Computed values

Q: What does PET-OMat-S (machine-learned potential) give for the (111) surface of CuRu3 (Pm-3m) (6.5 Å film)?
A: The surface energy σ is 1.88 J/m^2.

Task: estimate the PET-OMAD-S (machine-learned potential) result for the (11-20) surface of InGa2As2Sb (P3m1) (8.4 Å film).
Answer: surface energy σ 0.51 J/m^2

Task: estimate the DFT-PBE result for the (110) facet of beta-CsCl (9.7 Å film) (remark: doubtful: it includes the strain energy of another functional's geometry).
Answer: surface energy σ 0.18 J/m^2

Task: estimate the SevenNet-0 (machine-learned potential) result for the (001) facet of rock salt CaSe (8.8 Å film).
Answer: surface energy σ 0.32 J/m^2

Task: estimate the DFT-PBE result for the (0001) facet of Pt₃Mg₂O₈ (R-3m, #166) (9.7 Å film) (remark: doubtful: it includes the strain energy of another functional's geometry).
Answer: surface energy σ 0.69 J/m^2

In experiments on ZrO2 (tetragonal, P42/nmc), the mean surface energy is 0.9 J/m² (nanostructure, surface enthalpy, nanocrystalline samples, area from XRD crystallite size, oxide melt solution calorimetry).
Q: What does TPSS give for the (100) facet of t-ZrO₂ (8.9 Å film) (remark: doubtful: it includes the strain energy of another functional's geometry)?
A: The surface energy σ is 1.40 J/m^2.

Task: estimate the PET-OMat-S (machine-learned potential) result for the (100) facet of Fe₂BaPAs (I4mm, #107) (3.8 Å film).
Answer: surface energy σ 1.03 J/m^2

Task: estimate the PET-MAD-S 1.6 (machine-learned potential) result for the (100) facet of SnAlY₂Ge₂ (C2/m, #12) (20.8 Å film).
Answer: surface energy σ 1.28 J/m^2

Q: What does DFT-PBE give for the (100) facet of LaSbOSe₂ (P4/nmm, #129) (4.1 Å film)?
A: The surface energy σ is 0.24 J/m^2.

Task: estimate the PET-OMAD-S (machine-learned potential) result for the (100) facet of RbGeCl₃ (P2₁/m, #11) (5.5 Å film).
Answer: surface energy σ 0.09 J/m^2

Task: estimate the DFT-PBE result for the (010) facet of AgW₂ (Fmmm, #69) (11.1 Å film).
Answer: surface energy σ 2.02 J/m^2

As measured, Si (Fd-3m) has a surface energy of 1.81 J/m² (single crystal, (110) face, double cantilever beam).
Q: What does DFT-PBE give for the (110) facet of Si-II (10.2 Å film)?
A: The surface energy σ is 1.14 J/m^2.

Task: estimate the DFT (LDA) result for the (100) facet of Fe₂BaS₄ (I4/m, #87) (3.6 Å film) (remark: doubtful).
Answer: surface energy σ 0.52 J/m^2

Task: estimate the DFT (LDA) result for the (110) facet of ordered PbS₀.₅Se₀.₅ (P4/mmm, #123) (9.0 Å film) (remark: doubtful: it includes the strain energy of another functional's geometry).
Answer: surface energy σ 0.38 J/m^2

Task: estimate the AM05 result for the (0001) facet of Bi₃Na (P6₃/mmc, #194) (8.4 Å film).
Answer: surface energy σ 0.27 J/m^2

Q: What does DFT (LDA) give for the (11-20) facet of PtCo (R-3m, #166) (8.0 Å film)?
A: The surface energy σ is 2.62 J/m^2.

Task: estimate the DFT-r2SCAN result for the (11-20) facet of Sc₂OSeTe (R3m, #160) (5.5 Å film) (remark: doubtful: it includes the strain energy of another functional's geometry).
Answer: surface energy σ 0.49 J/m^2

Task: estimate the DFT-r2SCAN result for the (001) facet of Zn₃Mg₄O₇ (C2/m, #12) (13.4 Å film).
Answer: surface energy σ 1.50 J/m^2

Q: What does MACE-MPA-0 (machine-learned potential) give for the (110) facet of SnHfO₄ (I4₁md, #109) (9.6 Å film)?
A: The surface energy σ is 1.10 J/m^2.

Q: What does LDA+U give for the (001) surface of MoO2 (Fd-3m) (4.1 Å film) (remark: doubtful: it includes the strain energy of another functional's geometry)?
A: The surface energy σ is 0.54 J/m^2.

Q: What does DFT-PBE give for the (010) facet of ordered In₀.₂₅Al₀.₂₅Ga₀.₅P (Cm, #8) (5.9 Å film)?
A: The surface energy σ is 0.67 J/m^2.

Q: What does PET-OMat-S (machine-learned potential) give for the (010) surface of CdAs (Pbca) (7.8 Å film)?
A: The surface energy σ is 0.43 J/m^2.

Q: What does PET-OMAD-S (machine-learned potential) give for the (010) facet of IrNbSi (Pnma, #62) (7.6 Å film)?
A: The surface energy σ is 2.93 J/m^2.

Task: estimate the DFT-PBE result for the (110) facet of GeO₂ (C222₁, #20) (13.2 Å film) (remark: doubtful: it includes the strain energy of another functional's geometry).
Answer: surface energy σ 1.11 J/m^2

Q: What does DFT-PBE give for the (001) facet of CrB-type VB (5.9 Å film)?
A: The surface energy σ is 3.90 J/m^2.

Task: estimate the DFT-PBE result for the (0001) facet of trigonal Te (P3₁21, #152) (9.9 Å film).
Answer: surface energy σ 0.35 J/m^2

When InP (F-43m) is measured, the surface energy is 0.86 J/m² ((110) face, fracture surface energy).
Task: estimate the PET-OMAD-S (machine-learned potential) result for the (10-10) facet of wurtzite InP (10.7 Å film).
Answer: surface energy σ 0.61 J/m^2

Task: estimate the DFT-PBE result for the (0001) surface of Co3Ir (P63/mmc) (8.2 Å film).
Answer: surface energy σ 2.16 J/m^2

Q: What does PET-OMat-S (machine-learned potential) give for the (100) facet of Sn₂AgCo (Pmn2₁, #31) (7.8 Å film)?
A: The surface energy σ is 0.41 J/m^2.

Experiment gives W (Im-3m) a mean surface energy of 2.9 J/m².
Q: What does DFT-PBEsol give for the (110) facet of body-centered cubic W (8.9 Å film)?
A: The surface energy σ is 3.60 J/m^2.

In experiments on TiC (Fm-3m), the mean surface energy is 1.19 J/m² (face).
Task: estimate the PET-OMat-S (machine-learned potential) result for the (110) facet of rock salt TiC (Fm-3m, #225) (6.1 Å film).
Answer: surface energy σ 3.31 J/m^2

Task: estimate the MACE-MPA-0 (machine-learned potential) result for the (11-20) facet of ordered Ga₀.₄Al₀.₆As₀.₂Sb₀.₈ (R3m, #160) (4.3 Å film).
Answer: surface energy σ 0.43 J/m^2